First-principles data

| compound | symmetry | functional | result | measured |
|---|---|---|---|---|
| orthorhombic LuFeO$_3$ | Pnma | r²SCAN | theoretical least direct gap 1.67 eV | optical gap = 2.06 eV (orthorhombic perovskite, powder, UV-visible absorbance) |
| orthorhombic SrSO$_4$ | Cmcm | HSE | theoretical least direct gap 7.99 eV; density 3.45 g/cm³; energy above competing phases -305 meV/atom | SrSO4 (Pnma): density = 3.96 g/cm³ (288 to 298 K) |
| tetragonal PbAu$_2$Cl$_4$ | P4/mmm | HSE | theoretical least direct gap 2.92 eV; density 5.94 g/cm³; energy above competing phases 37 meV/atom | - |
| monoclinic CaSi$_2$B$_2$O$_8$ | P2$_1$/c | r²SCAN | theoretical least direct gap 6.55 eV | - |
| orthorhombic CsCd$_2$AlTe$_4$ | C222$_1$ | HSE | theoretical least direct gap 1.88 eV | - |
| hexagonal Ba$_4$Ni$_3$O$_9$ | P$\bar{6}$m2 | r²SCAN+U | theoretical least direct gap 1.80 eV | - |
| tetragonal BiOBr | P4/nmm | HSE | theoretical least direct gap 3.30 eV | smallest direct gap = 3.0 eV (293 K, optical absorption) |
| orthorhombic Fe$_5$Se$_6$ | C222 | HSE | theoretical least direct gap 2.13 eV | - |